DFT results

Within r²SCAN, pyrite-type ZnF2 is found to have a bulk elastic modulus of 132 GPa. As measured, ZnF2 (P42/mnm) has a bulk modulus of 105.2 GPa (adiabatic). Be2Pt2Na [I4/mmm, #139] was studied in LDA, where its bulk elastic modulus equals 63 GPa.